monoclinic ICl3 in P21/c, oxygen on the chlorine site, 4e (0.25, 0.75, 0.3) by r2SCAN+rVV10 with HSE06 band edges -> ZPL of the conduction-band-to-defect transition (initial charge state 0) 1.31 eV, Franck-Condon shift dFC for capture of an electron by a center of charge 0 0.76 eV, mean phonon energy of the q → q − 1 electron-capture transition with q = 0 38 meV, lower bound on the electron–phonon coupling strength (Huang–Rhys S) for electron capture at defect charge 0 19.8, classical energy barrier to non-radiative electron capture by the defect in charge state 0 0.10 eV, luminescence peak if a centre of charge 0 captures an electron radiatively 0.55 eV
rhombohedral ZnInPS in R3m, sulfur vacancy by r2SCAN with HSE06 band edges (remark: further charges may be stable) -> ZPL of the conduction-band-to-defect transition (initial charge state +2) 0.95 eV, Franck-Condon shift dFC for capture of an electron by a center of charge +2 0.82 eV, mean phonon energy of the q → q − 1 electron-capture transition with q = +2 12 meV, lower bound on the electron–phonon coupling strength (Huang–Rhys S) for electron capture at defect charge +2 67.9, classical energy barrier to non-radiative electron capture by the defect in charge state +2 0.00 eV